First-principles data

* NbSnSe₄, isolated sheet: rSCAN mean density of states in a window of roughly ±0.2 eV centred on E_F 0.459 states/eV per atom
* TaNb2C3 in Immm, +0.5% biaxial strain in the (001) plane: PBE mean density of states in a window of roughly ±0.2 eV centred on E_F 0.344 states/eV per atom, strain energy per atom 1.112 meV/atom, average in-plane stress (σ_xx + σ_yy)/2 (tensile > 0) 3.203 GPa
* WTaSe3Te in P3m1: PBE+D3(BJ) mean density of states in a window of roughly ±0.2 eV centred on E_F 0.634 states/eV per atom
* TiNbRh4Al2 in Pmm2, on the lattice of TiNbCo4Al2: LDA mean density of states in a window of roughly ±0.2 eV centred on E_F 0.627 states/eV per atom
* BaFe₂P₂ in I4/mmm, No. 139, at 10 gigapascals: PBEsol+SOC mean density of states in a window of roughly ±0.2 eV centred on E_F 0.471 states/eV per atom
* fluorite-type LuH₂ in Fm3̄m, No. 225, (111)-plane biaxial strain: +1%, cell clamped out of plane: PBEsol mean density of states in a window of roughly ±0.2 eV centred on E_F 0.195 states/eV per atom, mean carrier speed at the Fermi energy 7.135 10⁵ m/s, strain energy per atom 1.312 meV/atom, average in-plane stress (σ_xx + σ_yy)/2 (tensile > 0) 2.404 GPa
* Y₂PtZn in P4/mmm, No. 123, (001)-plane biaxial strain: +1%: PBE mean density of states in a window of roughly ±0.2 eV centred on E_F 0.599 states/eV per atom, mean carrier speed at the Fermi energy 4.771 10⁵ m/s, strain energy per atom 1.765 meV/atom, average in-plane stress (σ_xx + σ_yy)/2 (tensile > 0) 1.450 GPa
* Ti₄NbN₅ in R3̄m, No. 166, +0.8% uniaxial strain parallel to [0001]: PBEsol mean density of states in a window of roughly ±0.2 eV centred on E_F 0.424 states/eV per atom, strain energy per atom 0.648 meV/atom, uniaxial tensile stress (negative in compression) 2.988 GPa
* NiAs-type NiTe in P63/mmc, -0.5% biaxial strain in the (0001) plane: PW91 mean density of states in a window of roughly ±0.2 eV centred on E_F 0.627 states/eV per atom, strain energy per atom 0.549 meV/atom, average in-plane stress (σ_xx + σ_yy)/2 (tensile > 0) -0.895 GPa
* PVSe₄ in P6̄m2, No. 187: PW91 mean density of states in a window of roughly ±0.2 eV centred on E_F 0.316 states/eV per atom, spin polarization near the Fermi level -12.37 %, largest local magnetic moment (spin contribution) 0.851 Bohr magnetons
* Ti₄TaC₅ in I4/mmm, No. 139: PBE mean density of states in a window of roughly ±0.2 eV centred on E_F 0.215 states/eV per atom
* BaMoO₃ in Pm3̄m, No. 221, at 20 gigapascals: PBE+SOC mean density of states in a window of roughly ±0.2 eV centred on E_F 0.341 states/eV per atom
* ZnSiSb₂ in P4/mmm, No. 123, constrained to the ZnSiBi₂ lattice: PBEsol mean density of states in a window of roughly ±0.2 eV centred on E_F 0.514 states/eV per atom
* Mn₂PBr in R3m, No. 160, at 2 gigapascals: PBEsol (remark: not the ground state) mean density of states in a window of roughly ±0.2 eV centred on E_F 0.713 states/eV per atom, mean carrier speed at the Fermi energy 1.732 10⁵ m/s, spin polarization near the Fermi level -44.44 %, largest local magnetic moment (spin contribution) 3.769 Bohr magnetons
* ordered Ba₀.₅Sr₀.₅TiS₃ in P6̄m2, No. 187: LDA (remark: doubtful) mean density of states in a window of roughly ±0.2 eV centred on E_F 0.245 states/eV per atom
* Ti₂PdNiSi₄ in Pm, No. 6, +3.6% uniaxial strain parallel to [001]: PBE mean density of states in a window of roughly ±0.2 eV centred on E_F 0.511 states/eV per atom
* MoRu in P6̄m2, No. 187: PBEsol mean density of states in a window of roughly ±0.2 eV centred on E_F 0.896 states/eV per atom, mean carrier speed at the Fermi energy 5.085 10⁵ m/s
* ScTaV4 in F-43m: rSCAN mean density of states in a window of roughly ±0.2 eV centred on E_F 2.279 states/eV per atom
* Ti₃C₂ in R3m, No. 160, (0001)-plane biaxial strain: +3%: PBE mean density of states in a window of roughly ±0.2 eV centred on E_F 0.454 states/eV per atom, strain energy per atom 27.18 meV/atom, average in-plane stress (σ_xx + σ_yy)/2 (tensile > 0) 11.56 GPa
* MnCoFe₂ in C2/m, No. 12, +3.38% shear deformation between [100] and [010]: r2SCAN mean density of states in a window of roughly ±0.2 eV centred on E_F 0.914 states/eV per atom, mean carrier speed at the Fermi energy 2.689 10⁵ m/s, spin polarization near the Fermi level -37.29 %, largest local magnetic moment (spin contribution) 3.034 Bohr magnetons
* CSi5 in P3m1: PBEsol mean density of states in a window of roughly ±0.2 eV centred on E_F 0.141 states/eV per atom, G_H 55.73 GPa, Young's modulus (Voigt–Reuss–Hill average) 141.3 GPa, elastic stiffness c11 153.2 GPa, elastic stiffness c12 52.83 GPa, elastic stiffness c13 67.02 GPa
* hexagonal close-packed Os: PBEsol mean density of states in a window of roughly ±0.2 eV centred on E_F 0.571 states/eV per atom, mean carrier speed at the Fermi energy 7.996 10⁵ m/s
* Pt2Pd3RuSi3 in Pm, -2.25% uniaxial strain along [100], other dimensions held: PBEsol mean density of states in a window of roughly ±0.2 eV centred on E_F 0.398 states/eV per atom, strain energy per atom 7.000 meV/atom, uniaxial tensile stress (negative in compression) -7.152 GPa
* AgAl₃ in P4/mmm, No. 123: PBE mean density of states in a window of roughly ±0.2 eV centred on E_F 0.318 states/eV per atom, mean carrier speed at the Fermi energy 11.02 10⁵ m/s